{"formula": "Na3MnCAsO7", "sg": "P21/m", "xc": "DFT-PBE", "remark": "doubtful: it includes the strain energy of another functional's geometry", "E_form [eV atom⁻¹]": -1.60}
{"formula": "VRuO4", "sg": "P21/c", "xc": "DFT-PBE", "remark": "doubtful: it includes the strain energy of another functional's geometry", "E_form [eV atom⁻¹]": -1.46}
{"formula": "FeSi-type RuGe", "xc": "DFT (LDA)", "remark": "doubtful: it includes the strain energy of another functional's geometry", "E_form [eV atom⁻¹]": -0.27}
{"formula": "greenockite (CdS)", "xc": "revPBE+D3", "remark": "doubtful: it includes the strain energy of another functional's geometry", "E_form [eV atom⁻¹]": -0.75, "measured": "formation enthalpy = -161.9 kJ/mol (hexagonal)"}
{"formula": "CuSn4", "sg": "Ccce", "xc": "DFT-PBE", "E_form [eV atom⁻¹]": 0.03}
{"formula": "LaSiGeTaO₈", "sg": "I4̄m2, No. 119", "xc": "DFT-r2SCAN", "E_form [eV atom⁻¹]": -2.79}
{"formula": "ordered Hf₀.₅Ti₀.₅Se₂", "sg": "C2/m, No. 12", "xc": "PET-OMat-S (machine-learned potential)", "remark": "doubtful: it includes the strain energy of another functional's geometry", "E_form [eV atom⁻¹]": -1.20}
{"formula": "K₃NaTe₂O₆", "sg": "P3̄, No. 147", "xc": "DFT-PBEsol", "E_form [eV atom⁻¹]": -1.54}
{"formula": "ordered Cd₀.₂₅Zn₀.₇₅O", "sg": "Amm2, No. 38", "xc": "DFT (LDA)", "E_form [eV atom⁻¹]": -1.57}
{"formula": "MgCdZnO3", "sg": "Cmc21", "xc": "DFT-r2SCAN", "remark": "doubtful: it includes the strain energy of another functional's geometry", "E_form [eV atom⁻¹]": -1.86}
{"formula": "ordered Sb₂Se₂.₅S₀.₅", "case": "sheet", "xc": "MACE-MPA-0 (machine-learned potential)", "E_form [eV atom⁻¹]": -0.24}
{"formula": "TiVGe2Si2", "sg": "F222", "xc": "DFT-PBEsol", "E_form [eV atom⁻¹]": -0.48}